* hydroxylated monoclinic HfO2(001), with 7.6 bridging OH per nm², Hf atom (bonded to 4 N, and to 2 O of the surface) of intact adsorbed Hf(NMe2)4, coverage 0.95 per nm²: r2SCAN ΔSCF on r2SCAN+rVV10 geometries (remark: its lab check passed, but had no case like this; its calibration, in a metal, may not carry over; at best metastable, as a reacted form is lower; less sure for a transition metal in a compound) BE(Hf 4f7/2) relative to E_vac of the surface prior to adsorption (single-line experimental calibration) 20.84 eV